First-principles data

3C-silicon carbide (space group #216), point defect Mg_Si, 3C polytype, charge -1, spin 1/2, about C3v symmetry, nucleus: C with 3 Si at 1.82 to 1.83 Å and 1 Mg at 2.06 Å, 3.44 Å from the atom with the most spin, mean of 3 alike by r2SCAN on HSE06 geometries → net spin on the atom (in its Voronoi cell) 0.041 electrons